Simulation summary

IrBiBa₂O₆(10-11) slab [#148] | DFT (r2SCAN) | E_vac − E_VBM: 3.0 eV
AlZr₂N [#63] | DFT (r2SCAN) | mean atomic volume: 16 A^3/atom
Ga3S4 [Fd-3m] | DFT (r2SCAN) | relative width of the superconducting gap distribution on the Fermi surface in r2SCAN, with any spin-orbit coupling correction: 36 % | clean-limit London penetration depth (r2SCAN, with any spin-orbit correction): 58 nm | ξ0 (clean limit, r2SCAN + any SOC correction): 400 nm | product λ⟨ω²⟩ of EPC constant and mean square phonon frequency in r2SCAN, with any SOC correction: 320 meV² | ω_log (r2SCAN, with any SOC correction): 17.7 meV | Jd (clean limit): 7.4 MA/cm²
AlKRb₂F₆ [#225] | r2SCAN, without spin-orbit coupling, over all directions | average electron effective mass: 0.51 m₀
In₂Ag₂TeS₃ [#5] | DFT (r2SCAN) | rigidity modulus: 15 GPa | modulus of elasticity: 40 GPa
C₆O₂N₄F₆(0 0 1) slab [#14] | r2SCAN+rVV10 | surface formation energy: 0.2 J/m2
RhPt₂Ge [#69] | phonons alone in r2SCAN, at 300 K | electron mean free path λ at 300 K (r2SCAN): 2.5 nm
TiGa₄O₈ [#12], temperature: 300, grain: 20 | DFT-PBEsol | largest principal value of the PBEsol BTE lattice thermal conductivity tensor at 300 K: 15.73 W/(m·K) | average κL at 300 K without isotope scattering (PBEsol, phonon BTE): 8.89 W/(m·K) | PBEsol-BTE ratio of four-phonon to total scattering for heat-transporting modes at T = 300 K: 12.8 % | MFP above which phonons contribute half of κL at 300 K from the Boltzmann transport equation with PBEsol: 28.2 nm | a-axis lattice thermal conductivity at 300 K (BTE, PBEsol): 4.33 W/(m·K) | κph,b (300 K, PBEsol BTE): 15.73 W/(m·K)
AgBiP2Se6 [R-3] | r2SCAN+rVV10 | K0: 27 GPa
ZnLaCsTe₃ [#63], bands: r2scan, direction: fastest, kelvin: 300, field: 100, length: 50 | Monte Carlo on r2SCAN's valleys (remark: with couplings borrowed from higher states) | maximum electron drift velocity: 0.59 10⁷ cm/s | field E at which electron vd reaches 90% of v_max: 91 kV/cm | field E_peak of maximum electron drift velocity: 120 kV/cm | drop in electron drift velocity from its peak to its value at twice the peak field: 21 % | electron vd (100 kV/cm): 0.56 10⁷ cm/s | average carrier energy for electrons under a 100 kV/cm applied field: 0.125 eV
Ta₂CN [#123] | G₀W₀@r2SCAN | hot-electron lifetime at 2 eV (G0W0): 8.6 fs | electron inelastic mean free path λ at 2 eV in the G0W0 approximation: 5.6 nm | electron inelastic mean free path λ at 5 eV in the G0W0 approximation: 1.8 nm | quasihole lifetime at 2 eV from one-shot GW: 8.6 fs | inelastic scattering length of holes at 2 eV in the G0W0 approximation: 7.5 nm
Mg₈Dy₃ [#166] | r2SCAN+rVV10 | E_f: -0.1 eV atom⁻¹